Computed values

ZnHf2O5 (Cc) by DFT-r2SCAN -> formation energy per atom -3.23 eV per atom
Ca3MoO5 (Cc) by DFT-HSE06 -> calculated Eg 1.83 eV
BaLa2SnTe2 (C2/c) by DFT-r2SCAN -> density 5.70 g/cm^3, energy above the convex hull of competing phases 92 meV atom⁻¹, atomisation energy per atom 4.52 eV per atom, DOS at the Fermi level 0.05 per eV per atom
SrZnNiO3 (Pmmn) by r2SCAN+U -> cell volume per atom 12.1 A^3/atom
FeIrO3 (P6_3/mmc) by DFT-r2SCAN -> cell volume per atom 10.9 A^3/atom
AuSbTe3 (R-3m) by r2SCAN+rVV10 -> density 8.21 g/cm^3, energy above the convex hull of competing phases 17 meV atom⁻¹, atomisation energy per atom 2.91 eV per atom, DOS at the Fermi level 0.30 per eV per atom
Ba3Mn4Zn3As4Te4 (I-4m2) by r2SCAN+rVV10 -> formation energy per atom -0.94 eV per atom
MnNi3Al4 (R-3m) by DFT-r2SCAN -> density 4.96 g/cm^3, energy above the convex hull of competing phases 158 meV atom⁻¹, atomisation energy per atom 4.37 eV per atom, DOS at the Fermi level 0.35 per eV per atom
LaAg3Sb2 (Pmma) by r2SCAN+rVV10 -> cell volume per atom 23.3 A^3/atom
Cu4ZrTi2O8 (P2/m) by DFT-r2SCAN -> density 4.99 g/cm^3, energy above the convex hull of competing phases 99 meV atom⁻¹, atomisation energy per atom 5.74 eV per atom
BiNbO4 (Imm2) by DD-r2SCANH with spin-orbit coupling -> calculated Eg 4.92 eV; vs experiment: BiNbO4 (phase not stated): band gap = 3.5 eV
ScMo2Co3Ge3 (0 1 1) (Imm2), spin-unpolarized by r2SCAN+rVV10 (remark: may be polar) -> γ_surf 2.71 J/m2
KFeSiO4 (Cc), start: r²SCAN by DFT (r2SCAN) -> r²SCAN bandgap before the G₀W₀ correction 2.72 eV
InSn3Sb (1 0 0) (Imma) by r2SCAN+rVV10 -> electron work function 4.33 eV
MgTi2O4 (I4_1/a) by r2SCAN+U -> net magnetisation per magnetic atom with non-collinear spins allowed 0.00 Bohr magnetons
GeV2S5 (P-4m2) by r2SCAN+rVV10 -> density 3.69 g/cm^3, energy above the convex hull of competing phases 26 meV atom⁻¹, atomisation energy per atom 4.57 eV per atom